DFT results

* InSe (indium monoselenide) [#12]: MGGAC calculated band gap 1.66 eV [experiment: InSe (phase not stated): band gap 1.3 eV (300 K)]
* ordered Zr₂Ge₀.₅Si₀.₅ [#97], -4.5% biaxial strain in the (100) plane: LDA (VWN) calculated band gap 0.00 eV
* 1T-VTe2 [P-3m1]: HSE12s calculated band gap 0.00 eV
* CdHfZn₄ [#191]: r²SCAN calculated band gap 0.00 eV
* PbZn₃Se₃Te [#160], on the lattice of CdZn3Se3Te: HSE06 calculated band gap 1.54 eV
* ordered K₀.₅Na₀.₅AuS [#38]: PBEsol calculated band gap 1.71 eV
* Zr2Nb2CN3 [P4mm]: HSEsol calculated band gap 0.00 eV
* ordered Ge₀.₅Si₀.₅O₂ [#65], +1.6% biaxial strain in the (010) plane: HSE06 calculated band gap 4.82 eV
* BaFe₂SbAs [#107], on the lattice of BaMn2SbAs: PBEsol+DMFT calculated band gap 0.00 eV
* VTiSiC₃ [#156]: HSE06 calculated band gap 0.00 eV
* NbTiN₂ [#26]: r²SCAN+D3(BJ)+SOC calculated band gap 0.00 eV
* LaAgMgGa4 [P4/mmm]: r²SCAN calculated band gap 0.00 eV
* YAuSi [#187]: r²SCAN (remark: doubtful: it relaxed to a cell whose proportions differ from the given one's by over 8%) calculated band gap 0.00 eV
* post-perovskite CaPtO₃: TASK calculated band gap 1.72 eV
* ordered In₀.₅Al₀.₅As₀.₂₅Sb₀.₇₅ [#156]: optB88-vdW calculated band gap 0.00 eV
* CaAlInO4 [P21/m]: HSE06 calculated band gap 4.48 eV